Calculations on Al3Zn3Ta2 in Pmmm with HSE yield a calculated VBM–CBM gap of 0.00 eV.
With vdW-DF-C09, we obtain for Lu3Y5Sb8 in R-3m (remark: doubtful: it includes the strain energy of another functional's geometry) an E_form of -1.16 eV/atom.
With PET-OMat-S (machine-learned potential), we obtain for CoFe3Ni4 in P4/mmm a frequency of the lowest Γ-point optical mode (negative values denote imaginary frequencies) of 82.54 cm⁻¹.
Calculations on ZnMgO2 in P3m1 with rSCAN yield an electron band mass of 0.28 m_e.
With TASK, we obtain for HfK2Br5I in I4mm (remark: doubtful) a hole conductivity effective mass (directional harmonic mean) of 0.974 m_e.
Calculations on SnZrSi2O8 in I-4 ((001) plane strained biaxially by -3%) with MS-B86bl yield a calculated VBM–CBM gap of 3.50 eV.
Calculations on PbSi7C2 in Cm with r²SCAN yield an average DOS within approximately ±0.2 eV of the Fermi level of 0.044 states/eV per atom.
With HSE, we obtain for Nb2Co2Al in Immm an average DOS within approximately ±0.2 eV of the Fermi level of 0.627 states/eV per atom, a shear modulus (VRH average) of 40.90 GPa, a modulus of elasticity (Hill average) of 115.2 GPa, a VRH Poisson's ratio of 0.408, a polycrystalline longitudinal sound velocity of 5.797 km s⁻¹ and a transverse wave speed c_T in a polycrystalline solid of 2.288 km s⁻¹.